DFT results

Compound  Symmetry  Case  Theory  Remark  Result
near-interface H interstitial in SiO2/Si(111)  -  on the a-SiO2 side, 0.8 Å from interface 2, bonds: 1 O at charge +1, 1 Si at charge -1  r²SCAN  one site in one model; shallow levels aren't counted; its rebonding leaves an atom further out short of a bond  stable charge with the Fermi level at the VBM of Si 1 e; stable charge with the Fermi level at the CBM of Si -1 e
a 6-layer stack of MoS2 in AbA CaC AbA BcB AbA BcB stacking  -  sites lettered from the bottom, anions in capitals  r2SCAN+rVV10  not checked against measurements  share of the conduction band minimum on layer 5 from the bottom 0.00 %; share of the conduction band minimum on layer 6 from the bottom 0.00 %
SiH4 adsorbed on Mo(321) precovered with 6.3 I per nm²  -  1.11 nm² cell  rev-vdW-DF2  this method missed its lab check on clean surfaces; an adsorbed state may be short-lived; it may split as it lands  adsorption energy (negative if bound) -1.03 eV
amorphous GaZnO_x (Ga/Zn = 2/1)  -  H that isn't a hydroxyl's at an O vacancy holding one H (charge 0; with one electron trapped on metals)  HSE06 on r2SCAN geometries  not checked against measurements; a learned potential made the glass; such forms are almost never the stable ones; some sites may ionize in a larger cell; some sites aren't minima in HSE06  isotropic ¹H hyperfine coupling (mean over 26 sites) 52 MHz; isotropic ¹H hyperfine coupling (lowest of 26 sites) 1.0 MHz; isotropic ¹H hyperfine coupling (highest of 26 sites) 146 MHz; scatter (1σ) of the isotropic ¹H hyperfine coupling (over 26 sites) 50 MHz; isotropic ¹H hyperfine coupling (mean over the 3 sites where it's bonded to 1 Ga) 28 MHz; isotropic ¹H hyperfine coupling (mean over the 9 sites where it's bonded to 2 Ga) 66 MHz
dissociation of adsorbed CH3CCH into CH2CCH* and H* on Al-terminated Ni2Al3(10-11)  -  -  harmonic transition-state theory on rev-vdW-DF2  this method missed its lab check on barriers  log10 of the forward rate constant in s⁻¹ (200 °C) 2.1; log10 of the forward rate constant in s⁻¹ (300 °C) 4.0; log10 of the forward rate constant in s⁻¹ (400 °C) 5.3; log10 of the backward rate constant in s⁻¹ (300 °C, per site at unit coverages) 2.4; log10 of the reaction probability per collision from the gas (300 °C) 0.0
germanium  -  substitutional Cr, at the measured lattice, charge 0, spin 1, about Td symmetry, nucleus: Ge with 4 Ge at 2.45 Å, 7.97 Å from the atom with the most spin, mean of 12 alike  HSE06  may be spin-contaminated; the isotropic part lacks core polarization  isotropic ⁷³Ge hyperfine coupling a 1.13 MHz; axial ⁷³Ge hyperfine coupling b (A∥ = a + 2b) 0.27 MHz
nickel disilicide  Fm-3m, #225  Fe interstitial defect  PBEsol on r2SCAN geometries  not checked against measurements; it pushes an atom of Ni off its site  solution energy (against bulk Fe) -0.20 eV
ruthenium aluminide  Pm-3m, #221  Sb substitutional on Ru  RPBE on r2SCAN geometries  not checked against measurements; may not be converged with the cell's size  solution energy (against bulk Sb and bulk Ru) 1.62 eV
Mg-Si co-doped h-BN-like AlN (8.33% Mg, 8.33% Si of cation sites), constrained to be planar  -  ε_xx = ε_yy = 0% referred to the wurtzite phase's (0001) plane, one SQS realization, Al40Mg4Si4N48  r2SCAN+rVV10  -  mean Bader charge of Al 2.53 e; mean Bader charge of Mg 1.69 e; mean Bader charge of Si 3.19 e; mean Bader charge of N -2.51 e
zircon-type hafnium silicate  -  P–vacancy defect pair (P_Si–Va_Si), charge -3, C1 symmetry, local vibrational mode: the only one  RPBE at r2SCAN's lattice  its lab check passed, but had no case like this; the structure may be metastable in r2SCAN; may lie within the host's longitudinal optical band  harmonic wavenumber 1142 cm-1
the reaction SiFN(CH3)2* → N(CH3)2* + SiF* on Si-terminated Mo5Si3(110)  -  -  rev-vdW-DF2  this method missed its lab check  activation barrier from the adsorbed reactant 0.98 eV
β-silicon nitride  P6_3/m, #176  Bi substitutional on Si, charge state -2, total spin 1/2, point group approx. Cs  DD-PBE0 on HSE06 geometries  -  net spin on all the Bi atoms 0.49 electrons; net spin on all the N atoms 0.42 electrons; net spin on all the Si atoms 0.09 electrons
non-crystalline In–Ga–Zn oxide with [In]:[Ga]:[Zn] = 1:2:1  -  O atom (bonded to 3 Ga; 3.61 Å from the defect) at an O vacancy holding one H (charge +1; as H on metal; the missing O was bonded to 1 In and 2 Zn; nearest metals Zn at 1.9 Å, In at 1.9 Å, Zn at 1.9 Å, Ga at 3.5 Å and Ga at 3.7 Å)  HSE06 on r2SCAN geometries  such values missed their lab check; a learned potential made the glass; includes a lasting rearrangement of the glass  quadrupole coupling C_Q of ¹⁷O 4.29 MHz
one Re atom on free-standing monolayer 1H-NbS2 with two S vacancies, one in each face and as close as they can be  -  at the transition state for passing through  rev-vdW-DF2  -  deformation energy of the sheet 3.07 eV
amorphous In-Ga-Zn oxide (In:Ga:Zn = 5:1:3)  -  Zn atom (bonded to 5 O; 3.78 Å from the defect) at two interstitial H from a split H2 (charge 0; as one H on metal and a hydroxyl; the metals nearest to either H are Zn at 1.7 Å, Zn at 2.0 Å, In at 2.5 Å, In at 2.6 Å and In at 2.6 Å)  r²SCAN  such values missed their lab check; a learned potential made the glass  quadrupole coupling C_Q of ⁶⁷Zn 10.2 MHz; field-gradient asymmetry η 0.53
non-crystalline In–Ga–Zn oxide with [In]:[Ga]:[Zn] = 1:1:2  -  O atom (bonded to 1 Ga and 2 Zn; 2.07 Å from the defect) at interstitial H (charge +1; as a hydroxyl; nearest metals Ga at 2.4 Å, Zn at 2.5 Å, Ga at 2.7 Å, Zn at 2.8 Å and In at 2.9 Å)  r²SCAN  such values missed their lab check; a learned potential made the glass  quadrupole coupling C_Q of ¹⁷O 3.60 MHz; field-gradient asymmetry η 0.40